DFT results

## L12 ScIr3 (Pm-3m), (111) surface, 6.7 Å film
r²SCAN results
average DOS within approximately ±0.2 eV of the Fermi level: 0.859 states/eV per atom

## Nb5CN4 (I4/m), (001) surface, 6.6 Å film
GGA-PBE results
average DOS within approximately ±0.2 eV of the Fermi level: 0.636 states/eV per atom